DFT results

PtTa [P4/mmm, #123], (101)-oriented surface, 4.6-Å-thick slab; HSE12s; computed bandgap 0.00 eV [measured: bulk PtTa (phase not stated): band gap 0 eV (a metal, no gap)]
CuNiRuTa [Pmmm, #47]; GGA-PBEsol; mean density of states in a window of roughly ±0.4 eV centred on E$_F$ 0.359 states/eV per atom
Cu$_8$Ge [I4/mmm, #139], (100)-oriented surface, 3.8-Å-thick slab; r2SCAN+SOC; computed bandgap 0.00 eV
Cu$_4$Ni$_2$Sc [I4/mmm, #139]; HSE (remark: doubtful: it includes the strain energy of another functional's geometry); enthalpy of formation -0.07 eV per atom
ZnPt$_4$Mg$_3$ [I4/mmm, #139], neutral antisite Mg on the Zn sublattice (Mg$_{\mathrm{Zn}}$), calculated in a cell of 32 atoms; GGA-PBEsol; mean density of states in a window of roughly ±0.4 eV centred on E$_F$ 0.247 states/eV per atom
α-MgCl$_2$ [R$\bar{3}$m, #166]; PBEsol+D3; harmonic mean of the directional hole effective masses 1.069 m₀
SnMn$_4$Sb$_3$ [P$\bar{6}$m2, #187], substitutional In on the Sn site (In$_{\mathrm{Sn}}$), substitution level 1/4; r²SCAN; mean density of states in a window of roughly ±0.4 eV centred on E$_F$ 0.426 states/eV per atom; spin polarization near E$_F$ 4.62 %; net spin magnetisation per cell 57.69 μ_B; largest local magnetic moment (spin contribution) 3.986 μ_B
Ca4BiSb3O14 [C2/m]; GGA-PBEsol; m$_e$* 0.33 m₀